First-principles data

CsGaTiO4 in Cm, No. 8; r²SCAN; mean vibrational wavenumber of the Cs sublattice 52 cm⁻¹; mean vibrational wavenumber of the Ga sublattice 248 cm⁻¹; mean vibrational wavenumber of the Ti sublattice 388 cm⁻¹; mean vibrational wavenumber of the O sublattice 413 cm⁻¹
Cu3PS4 in I-42m; r²SCAN; mean vibrational wavenumber of the Cu sublattice 119 cm⁻¹; mean vibrational wavenumber of the P sublattice 361 cm⁻¹; mean vibrational wavenumber of the S sublattice 277 cm⁻¹
Y2PtSi3 in P6/mmm; r²SCAN; mean vibrational wavenumber of the Y sublattice 136 cm⁻¹; mean vibrational wavenumber of the Pt sublattice 109 cm⁻¹; mean vibrational wavenumber of the Si sublattice 307 cm⁻¹
Tb2SiO4Se in Pbcm, No. 57; r²SCAN; mean vibrational wavenumber of the Tb sublattice 126 cm⁻¹; mean vibrational wavenumber of the Si sublattice 589 cm⁻¹; mean vibrational wavenumber of the O sublattice 490 cm⁻¹; mean vibrational wavenumber of the Se sublattice 138 cm⁻¹
Sr6AlIr2O12 in C2/m, No. 12; r²SCAN; mean vibrational wavenumber of the Sr sublattice 140 cm⁻¹; mean vibrational wavenumber of the Al sublattice 372 cm⁻¹; mean vibrational wavenumber of the Ir sublattice 205 cm⁻¹; mean vibrational wavenumber of the O sublattice 388 cm⁻¹
BiGeF7 in P21, No. 4; r²SCAN; mean vibrational wavenumber of the Bi sublattice 108 cm⁻¹; mean vibrational wavenumber of the Ge sublattice 316 cm⁻¹; mean vibrational wavenumber of the F sublattice 303 cm⁻¹
Sr3Al2As4 in C2/c, No. 15; r²SCAN+rVV10; mean vibrational wavenumber of the Sr sublattice 109 cm⁻¹; mean vibrational wavenumber of the Al sublattice 281 cm⁻¹; mean vibrational wavenumber of the As sublattice 150 cm⁻¹
elpasolite Cs2NaTbCl6; r²SCAN+rVV10; mean vibrational wavenumber of the Cs sublattice 46 cm⁻¹; mean vibrational wavenumber of the Na sublattice 181 cm⁻¹; mean vibrational wavenumber of the Tb sublattice 116 cm⁻¹; mean vibrational wavenumber of the Cl sublattice 138 cm⁻¹